First-principles data

SOGGA predicts that SnSbAsO$_{6}$ [P312] has a bulk modulus B of 114 GPa.
Stillinger-Weber (force field) predicts that CdZnS2 [R3m] (-2.4% uniaxial strain along [0001], other dimensions held) has a total energy per atom referenced to zero strain of 5.997 meV/atom and a uniaxial normal stress (compression negative) of -3.769 GPa.
r²SCAN predicts that ReRhCoSi [F$\bar{4}$3m] has an electronic density of states near the Fermi level (within about 0.2 eV) of 0.638 states/eV per atom, an average Fermi velocity of 3.456 10⁵ m/s, a spin polarization near the Fermi level of -16.79 % and a maximum atom-resolved spin moment of 1.884 μ_B.
r²SCAN+rVV10 gives Ge$_{2}$SSe$_{2}$Te [P3m1] an electronic density of states near the Fermi level (within about 0.2 eV) of 0.399 states/eV per atom.
GGA-PBEsol gives NbNiPt [C2/c] a formation enthalpy of -0.51 eV per atom.
PET-MAD-S 1.6 (machine-learned potential) gives NbMo2Pt [Ama2] a cell volume per atom of 16.1 Å^3/atom.
r²SCAN+D4 predicts that K2Ba2BiSb [P-4m2] (1 + 1 superlattice) has a formation enthalpy of -0.91 eV per atom.
r²SCAN gives NaNiO2 [P21/c] (+3% shear strain between [100] and [010]) a total magnetic moment per atom of 0.25 μB per atom.
optPBE-vdW predicts that SrLa$_{2}$S$_{2}$F$_{4}$ [I4/mmm] has a formation enthalpy of -3.62 eV per atom.
LDA gives HfPtZn4 [P6/mmm] (remark: doubtful: it includes the strain energy of another functional's geometry) a formation enthalpy of -0.38 eV per atom.
MACE-MPA-0 (machine-learned potential) predicts that Pd$_{2}$Al [I4/mmm] has a lowest optical phonon frequency at Γ (imaginary shown as negative) of 94.24 cm⁻¹.
GGA-PBEsol gives Pb$_{2}$BiNbO$_{6}$ [C2/m] (remark: without LO-TO splitting) a highest-frequency Γ mode without LO–TO splitting of 718 cm⁻¹.
GGA-PBEsol predicts that ε-Ti2N [P42/mnm] (-3% biaxial strain in the (110) plane, other dimensions held) has an electronic density of states near the Fermi level (within about 0.2 eV) of 0.452 states/eV per atom, a total energy per atom referenced to zero strain of 41.30 meV/atom and an average of the two in-plane principal stresses (tension taken as positive) of -19.72 GPa.
GGA-PBEsol predicts that ZrMoV$_{4}$ [F$\bar{4}$3m] has a density of 7.277 g/cc, a mean nearest-neighbour distance of 2.651 Å, a unit-cell edge length a of 7.093 Å and a mean bond length between the Mo site and its 16 nearest neighbours of 2.973 Å.
HSE12 predicts that Ta3V2 [Fmmm] has an electronic density of states near the Fermi level (within about 0.4 eV) of 1.092 states/eV per atom.
WC gives RbLiBr$_{2}$ [Immm] (remark: doubtful: it includes the strain energy of another functional's geometry) a formation enthalpy of -1.75 eV per atom.